1. 0.25 ML O(hcp)/Ru(0001)-(2×2), surface Ru atom (bonded to 9 Ru, and to C of the adsorbate; 1.1 Å below the adsorbate-free surface's top heavy atom) beside reacted CF2 (split into CF (on Ru) and F (on Ru)), surface coverage 0.99 nm⁻²: RPBE ΔSCF on r2SCAN+rVV10 geometries (remark: its lab check passed, but had no case like this; other products may be lower) Ru 3d5/2 BE (vs. EF, one-point calibration to experiment) 279.64 eV, Ru 3d5/2 BE shift from the substrate signal -0.36 eV